Calculated properties

* Ba2Pd6InSb in R-3m: r2SCAN meta-GGA absorption cross section per unit volume of a small sphere in water from 400 to 700 nm 23 μm²/μm³, absorption cross section per unit volume of a small sphere in water from 700 to 1350 nm 5.7 μm²/μm³
* RhMg₁₁La in C2/m: r2SCAN meta-GGA absorption cross section per unit volume of a small sphere in water from 400 to 700 nm 17 μm²/μm³, absorption cross section per unit volume of a small sphere in water from 700 to 1350 nm 4.0 μm²/μm³
* Zn₃RuY₄ in Pmmm: r2SCAN meta-GGA absorption cross section per unit volume of a small sphere in water from 400 to 700 nm 16 μm²/μm³, absorption cross section per unit volume of a small sphere in water from 700 to 1350 nm 8.6 μm²/μm³
* La2Au3Zn4Al in P-4m2: r2SCAN meta-GGA absorption cross section per unit volume of a small sphere in water from 400 to 700 nm 24 μm²/μm³, absorption cross section per unit volume of a small sphere in water from 700 to 1350 nm 5.0 μm²/μm³
* Ti₄CSb₂P in P3̄m1: r2SCAN meta-GGA absorption cross section per unit volume of a small sphere in water from 400 to 700 nm 14 μm²/μm³, absorption cross section per unit volume of a small sphere in water from 700 to 1350 nm 4.7 μm²/μm³
* Zn₄NiBa in Immm: r2SCAN meta-GGA absorption cross section per unit volume of a small sphere in water from 400 to 700 nm 21 μm²/μm³, absorption cross section per unit volume of a small sphere in water from 700 to 1350 nm 4.9 μm²/μm³
* Ti₂SbS₆ in C2/m: r2SCAN+rVV10 absorption cross section per unit volume of a small sphere in water from 400 to 700 nm 12 μm²/μm³, absorption cross section per unit volume of a small sphere in water from 700 to 1350 nm 5.3 μm²/μm³
* Ga₆PdCa₂ in C2/m: r2SCAN meta-GGA absorption cross section per unit volume of a small sphere in water from 400 to 700 nm 13 μm²/μm³, absorption cross section per unit volume of a small sphere in water from 700 to 1350 nm 4.1 μm²/μm³
* GaRe₄Ti₅ in P4/mmm: r2SCAN meta-GGA absorption cross section per unit volume of a small sphere in water from 400 to 700 nm 9.6 μm²/μm³, absorption cross section per unit volume of a small sphere in water from 700 to 1350 nm 5.6 μm²/μm³
* LaPt2Sn in P63/mmc: r2SCAN meta-GGA absorption cross section per unit volume of a small sphere in water from 400 to 700 nm 21 μm²/μm³, absorption cross section per unit volume of a small sphere in water from 700 to 1350 nm 8.1 μm²/μm³
* Mo₁₅Se₁₉ in R3̄c: r2SCAN meta-GGA absorption cross section per unit volume of a small sphere in water from 400 to 700 nm 9.1 μm²/μm³, absorption cross section per unit volume of a small sphere in water from 700 to 1350 nm 5.1 μm²/μm³
* AgTe₂S₄ in C2/m: r2SCAN+rVV10 absorption cross section per unit volume of a small sphere in water from 400 to 700 nm 8.1 μm²/μm³, absorption cross section per unit volume of a small sphere in water from 700 to 1350 nm 1.9 μm²/μm³
* Pt₂RhW in I4̄m2: r2SCAN meta-GGA absorption cross section per unit volume of a small sphere in water from 400 to 700 nm 6.1 μm²/μm³, absorption cross section per unit volume of a small sphere in water from 700 to 1350 nm 3.4 μm²/μm³
* Hf2Fe3Co in R-3m: r2SCAN meta-GGA absorption cross section per unit volume of a small sphere in water from 400 to 700 nm 12 μm²/μm³, absorption cross section per unit volume of a small sphere in water from 700 to 1350 nm 3.6 μm²/μm³
* GaRhNiTi in I4̄m2: r2SCAN meta-GGA absorption cross section per unit volume of a small sphere in water from 400 to 700 nm 9.7 μm²/μm³, absorption cross section per unit volume of a small sphere in water from 700 to 1350 nm 3.6 μm²/μm³
* ZnPt₂SrSi₂ in P3̄m1: r2SCAN meta-GGA absorption cross section per unit volume of a small sphere in water from 400 to 700 nm 25 μm²/μm³, absorption cross section per unit volume of a small sphere in water from 700 to 1350 nm 3.3 μm²/μm³
* Ta₉Ir₂S₆ in P6̄2m: r2SCAN meta-GGA absorption cross section per unit volume of a small sphere in water from 400 to 700 nm 12 μm²/μm³, absorption cross section per unit volume of a small sphere in water from 700 to 1350 nm 4.5 μm²/μm³
* AgCo₂Zr₆ in Immm: r2SCAN meta-GGA absorption cross section per unit volume of a small sphere in water from 400 to 700 nm 14 μm²/μm³, absorption cross section per unit volume of a small sphere in water from 700 to 1350 nm 4.4 μm²/μm³
* In₂Ni₂La in C2/m: r2SCAN meta-GGA absorption cross section per unit volume of a small sphere in water from 400 to 700 nm 17 μm²/μm³, absorption cross section per unit volume of a small sphere in water from 700 to 1350 nm 6.5 μm²/μm³
* GaHgMg₂Li₄ in P4̄m2: r2SCAN meta-GGA absorption cross section per unit volume of a small sphere in water from 400 to 700 nm 21 μm²/μm³, absorption cross section per unit volume of a small sphere in water from 700 to 1350 nm 3.6 μm²/μm³
* AuRhMg₄La₂ in Amm2: r2SCAN meta-GGA absorption cross section per unit volume of a small sphere in water from 400 to 700 nm 20 μm²/μm³, absorption cross section per unit volume of a small sphere in water from 700 to 1350 nm 5.8 μm²/μm³
* InCuRh₂B in P4/mmm: r2SCAN meta-GGA absorption cross section per unit volume of a small sphere in water from 400 to 700 nm 16 μm²/μm³, absorption cross section per unit volume of a small sphere in water from 700 to 1350 nm 6.8 μm²/μm³
* Mg2AgBi in P4/mmm: r2SCAN meta-GGA absorption cross section per unit volume of a small sphere in water from 400 to 700 nm 15 μm²/μm³, absorption cross section per unit volume of a small sphere in water from 700 to 1350 nm 4.6 μm²/μm³
* AlIn₅Sr₆ in Cmmm: r2SCAN meta-GGA absorption cross section per unit volume of a small sphere in water from 400 to 700 nm 28 μm²/μm³, absorption cross section per unit volume of a small sphere in water from 700 to 1350 nm 6.9 μm²/μm³
* Ni₂TiHf₂ in Immm: r2SCAN meta-GGA absorption cross section per unit volume of a small sphere in water from 400 to 700 nm 16 μm²/μm³, absorption cross section per unit volume of a small sphere in water from 700 to 1350 nm 4.5 μm²/μm³
* Nb₃GeC in Cmcm: r2SCAN meta-GGA absorption cross section per unit volume of a small sphere in water from 400 to 700 nm 13 μm²/μm³, absorption cross section per unit volume of a small sphere in water from 700 to 1350 nm 3.9 μm²/μm³
* SnGa₃ in Fm3̄m: r2SCAN meta-GGA absorption cross section per unit volume of a small sphere in water from 400 to 700 nm 2.1 μm²/μm³, absorption cross section per unit volume of a small sphere in water from 700 to 1350 nm 0.86 μm²/μm³
* PtPd₂La₃ in Cmmm: r2SCAN meta-GGA absorption cross section per unit volume of a small sphere in water from 400 to 700 nm 18 μm²/μm³, absorption cross section per unit volume of a small sphere in water from 700 to 1350 nm 9.9 μm²/μm³
* Y2PtS in R-3m: r2SCAN meta-GGA absorption cross section per unit volume of a small sphere in water from 400 to 700 nm 21 μm²/μm³, absorption cross section per unit volume of a small sphere in water from 700 to 1350 nm 13 μm²/μm³
* CaSnSe2 in P4/mmm: r2SCAN+rVV10 absorption cross section per unit volume of a small sphere in water from 400 to 700 nm 16 μm²/μm³, absorption cross section per unit volume of a small sphere in water from 700 to 1350 nm 3.0 μm²/μm³
* Al₄Ni₂ScLa in Amm2: r2SCAN meta-GGA absorption cross section per unit volume of a small sphere in water from 400 to 700 nm 15 μm²/μm³, absorption cross section per unit volume of a small sphere in water from 700 to 1350 nm 4.8 μm²/μm³
* La4Pd5Pt2 in P2/m: r2SCAN meta-GGA absorption cross section per unit volume of a small sphere in water from 400 to 700 nm 13 μm²/μm³, absorption cross section per unit volume of a small sphere in water from 700 to 1350 nm 6.5 μm²/μm³